Computed values

At the r²SCAN level, IrRu₂V (space group Amm2, No. 38) shows a V-projected spin moment magnitude from a calculation with spin-orbit coupling of 0.58 μ_B, a Ru-projected spin moment magnitude from a calculation with spin-orbit coupling of 0.14 μ_B and a net spin magnetic moment including spin–orbit interaction of 0.34 μB per formula unit.
At the r2SCAN+U level, AcCrPuO6 (space group P-31c) shows a Cr-projected spin moment magnitude from a calculation with spin-orbit coupling of 2.32 μ_B, a Pu-projected spin moment magnitude from a calculation with spin-orbit coupling of 2.18 μ_B and a net spin magnetic moment including spin–orbit interaction of 4.91 μB per formula unit.
At the r²SCAN level, SnCrCdS₄ (space group Imma, No. 74) shows a Cr-projected spin moment magnitude from a calculation with spin-orbit coupling of 2.60 μ_B and a net spin magnetic moment including spin–orbit interaction of 2.32 μB per formula unit.
At the r2SCAN+rVV10 level, UAuBaTe₃ (space group Cmcm, No. 63) shows a U-projected spin moment magnitude from a calculation with spin-orbit coupling of 2.63 μ_B and a net spin magnetic moment including spin–orbit interaction of 2.89 μB per formula unit.